DFT results

| Crystal | Case | Theory | Remark | E(0/-1) − EV, with EV of amorphous InGa3Zn2O8 [eV] |
|---|---|---|---|---|
| V_Ga–H complex near the a-Al2O3/a-InGa3Zn2O8 interface | distance from interface 1 into the amorphous InGa3Zn2O8: 2.2 Å | TASK | one site in one model; a metastable level in HSE06; the glass itself may hold the carrier; the defect moves or rebonds away from this site; includes a wider rearrangement of the stack; the same calculation in HSE06 missed its lab check | 0.57 |
| an O vacancy with added N near the interface of amorphous HfO2 on amorphous InGa3Zn2O8 | 6.3 Å into the amorphous InGa3Zn2O8 from interface 1 | TASK | one site in one model; the same calculation in HSE06 missed its lab check | 1.04 |